First-principles data

adsorbate-free CoSi2(111) cut to expose an intact Si-Co-Si sandwich layer, surface Co atom (bonded to 7 Si, and to Ti of the adsorbate; 0.6 Å below the adsorbate-free surface's top heavy atom) beside intact adsorbed Ti(NMe2)4, surface coverage 0.91 nm⁻²; r2SCAN+rVV10; smallest bonded Co–Si distance: 2.26 Å; maximum bond distance r_max(Co–Si): 2.33 Å; distance from surface Co to the bonded Ti atom of the adsorbate: 3.24 Å